Simulation summary

RPBE at r2SCAN's lattice run on wurtzite GaN (P63mc), Be replacing Ga next to a F interstitial defect (Be_Ga–F_i), charge -1, Cs symmetry, local vibrational mode: the highest of 7, shared by the defect's Be and F finished: ω_harm = 807 cm-1